Computed values

formula  symmetry  case  theory  DOS within ~0.2 eV of EF [states/eV per atom]
TiWMoC2  R3m  -  SCAN  0.668
HfSe₄Sn  P4/mmm, tetragonal  under an applied pressure of 4 GPa  PW91  0.523